Calculated properties

According to r²SCAN, Co$_8$Hf$_2$ScTa (R3m) has a magnetization of 0.61 T and a spin polarization at E$_F$ of 3 %.
According to r²SCAN+U, Br$_6$KMgPu (P$\bar{3}$1c) has a nearest-neighbour bond length d(Mg–Br) of 2.69 angstrom, a nearest-neighbour bond length d(Pu–Br) of 2.89 angstrom and a nearest-neighbour bond length d(K–Br) of 3.30 angstrom.